DFT results

Within LAK on r2SCAN geometries, an O atom (neighbours Ga at 1.85 Å (which has 4 O), Ga at 1.88 Å (4 O), In at 2.23 Å (5 O); 2.75 Å from the defect) at interstitial H (charge -1; as H on metal; nearest metals In at 1.7 Å, Ga at 2.7 Å, Zn at 3.0 Å, Zn at 3.3 Å and Ga at 3.5 Å) in low-density a-InGaZnO4 (ρ = 5.24 g/cm³) (remark: such values missed their lab check; a learned potential made the glass; usually not the lowest form at this charge) is found to have a ¹⁷O C_Q of 5.29 MHz and an EFG tensor asymmetry of 0.66.
Within HSE06 on r2SCAN geometries, an O atom (bonded to 3 In and 1 Zn; 3.45 Å from the defect) at interstitial H (charge -1; as a hydroxyl; nearest metals Zn at 2.3 Å, Zn at 2.6 Å, Zn at 2.6 Å, Zn at 2.6 Å and Zn at 2.7 Å) in amorphous In-Zn-O with In:Zn = 1:2 (remark: such values missed their lab check; a learned potential made the glass; it may ionize in a larger cell; metals trap two of the electrons, and in HSE06 such forms are almost never as stable as charge +1) is found to have a ¹⁷O C_Q of 2.45 MHz.